DFT results

Q: What does r2SCAN meta-GGA give for Nb4C3N (P63/mmc)?
A: The E_f is -0.80 eV/atom.

Task: estimate the r2SCAN+rVV10 result for NbP2Se7 (No. 12) (nonmagnetic calculation).
Answer: E_f -0.36 eV/atom